YSc3B8 (space group P6/mmm), C substituting for B (site 1 of 2), 1 in 16 by MACE-MPA-0 (machine-learned potential) -> substitution energy 0.40 eV
WSeTe (space group P-6m2, #187), point defect Nb<sub>W</sub> (next to 6 Te), under -0.5% of biaxial strain in the (0001) plane, 1 in 8 by PET-MAD-S 1.6 (machine-learned potential) (remark: doubtful: it includes the strain energy of another functional's geometry) -> substitution energy -1.37 eV
rhombohedral SbI3 (space group R-3), As substituting for Sb, 1 in 8 by PET-MAD-S 1.6+D3(BJ) (machine-learned potential) -> substitution energy 0.72 eV
Mo<sub>4</sub>S<sub>4</sub>SeTe<sub>3</sub> (space group Cm, #8), point defect Nb<sub>Mo</sub> (next to 4 S and 2 Se), 1 in 8 by optB88-vdW (remark: doubtful: it includes the strain energy of another functional's geometry) -> substitution energy -1.25 eV
TiMo7N8 (space group P3m1), P substituting for N (site 2 of 4), 1 in 16 by GGA-PBEsol (remark: doubtful: it includes the strain energy of another functional's geometry) -> substitution energy 2.34 eV
Pt3Al (space group P4/mbm), Ni substituting for Pt (site 1 of 3), 1 in 24 by GGA-PBEsol -> substitution energy 0.22 eV
MoWS<sub>2</sub>Te<sub>2</sub> (space group P3m1, #156), point defect Bi<sub>W</sub>, 1 in 4 by GGA-PBE (remark: doubtful: it includes the strain energy of another functional's geometry) -> substitution energy 3.85 eV
OsNbLi<sub>2</sub>O<sub>6</sub> (space group R3, #146), point defect Pt<sub>Li</sub> (site 1 of 2), 1 in 8 by optB88-vdW (remark: doubtful: it includes the strain energy of another functional's geometry) -> substitution energy 5.74 eV
InTe (space group P6<sub>3</sub>/mmc, #194), point defect Zn<sub>In</sub>, 1 in 16 by DFT-LDA (remark: doubtful: it includes the strain energy of another functional's geometry) -> substitution energy 0.35 eV
In<sub>2</sub>PSb (space group R3m, #160), point defect Mg<sub>In</sub> (next to 1 P and 3 Sb), 1 in 14 by PET-OMAD-S (machine-learned potential) -> substitution energy -0.03 eV
SnTiSr<sub>2</sub>O<sub>6</sub> (space group I4/m, #87), point defect Ag<sub>Sr</sub>, 1 in 8 by GGA-PBE -> substitution energy 7.51 eV
VLuS<sub>4</sub> (space group I4<sub>1</sub>/amd, #141), point defect Mo<sub>V</sub>, 1 in 6 by GGA-PBEsol -> substitution energy 1.41 eV
TiZrPb<sub>2</sub>O<sub>6</sub> (space group Pmm2, #25), point defect Tl<sub>Pb</sub>, 1 in 8 by MACE-MPA-0 (machine-learned potential) (remark: doubtful: it relaxed to a cell whose proportions differ from the given one's by over 8%) -> substitution energy 1.05 eV
Ga<sub>5</sub>InPAs<sub>5</sub> (space group P3m1, #156), point defect Si<sub>As</sub> (site 4 of 5), 1 in 15 by GGA-PBEsol (remark: doubtful) -> substitution energy 1.11 eV
TiSiC<sub>2</sub> (space group P3m1, #156), point defect Nb<sub>Ti</sub> (site 3 of 3), 1 in 9 by MACE-MPA-0 (machine-learned potential) -> substitution energy 0.08 eV
Th<sub>3</sub>B<sub>2</sub>C<sub>3</sub> (space group P2/m, #10), point defect S<sub>B</sub>, 1 in 8 by MACE-MPA-0 (machine-learned potential) -> substitution energy -0.63 eV
TaSiC2 (space group P3m1), Bi substituting for Si (site 3 of 3), 1 in 9 by PET-MAD-S 1.6 (machine-learned potential) -> substitution energy 4.29 eV
Mg3B2O6 (space group Pnnm), Cu substituting for Mg (site 2 of 2), 1 in 12 by PET-OMat-S (machine-learned potential) -> substitution energy 5.00 eV
Ge<sub>2</sub>Si<sub>3</sub> (space group C2/m, #12), point defect P<sub>Ge</sub> (next to 4 Ge), 1 in 12 by GGA-PBE -> substitution energy 0.39 eV
SnMg<sub>4</sub>Si<sub>3</sub>N<sub>8</sub> (space group C2, #5), point defect Al<sub>Si</sub> (site 2 of 2), 1 in 6 by PBEsol+D3(BJ) (remark: doubtful: it includes the strain energy of another functional's geometry) -> substitution energy 2.23 eV
WGeSi (space group I4mm, #107), point defect Hf<sub>W</sub>, 1 in 9 by PET-MAD-S 1.6 (machine-learned potential) -> substitution energy -0.27 eV
Mo<sub>2</sub>S<sub>3</sub>Se (space group P-1, #2), point defect In<sub>Mo</sub> (next to 4 S and 2 Se), 1 in 8 by PBE+D3(BJ) -> substitution energy 5.24 eV
Al<sub>3</sub>InO<sub>6</sub> (space group R3, #146), point defect Zr<sub>Al</sub> (site 1 of 3), 1 in 12 by GGA-PBE -> substitution energy 0.99 eV
TaScBa<sub>2</sub>O<sub>6</sub> (space group Amm2, #38), point defect Cl<sub>O</sub> (next to 2 Ta), 1 in 18 by RPBE (remark: doubtful: it includes the strain energy of another functional's geometry) -> substitution energy 3.30 eV